First-principles data

HISS gives Zr₂Ag₂Ga₃Sn (Fmmm, #69) a volume of 18 Å³ per atom.